| crystal | space group | method | splitting between the top two valence bands at the VBM [eV] | minimum interband spacing to the next-higher band over near-edge electron states [eV] | minimum VB1–VB2 splitting over states near the VBM [eV] | splitting between the spin-up and spin-down conduction band minima [eV] | energy separation between the VBM and the opposite-spin valence band edge [eV] |
|---|---|---|---|---|---|---|---|
| RbTeO₃ | Fm-3m, cubic | r2SCAN | 1.51 | 4.82 | 0.97 | 0.00 | 0.00 |